When PbSiGe6 in #82 (biaxial ε_∥ = +3%, (001) plane) is calculated with r²SCAN, the cell parameter a is 5.971 angstrom, the lattice parameter c is 11.32 angstrom, the mass density is 5.522 g/cm³, the mean NN distance is 2.506 angstrom, the shortest Pb–X distance (X in the first shell) is 2.706 angstrom and the longest Pb–neighbour distance in the first coordination sphere is 2.706 angstrom.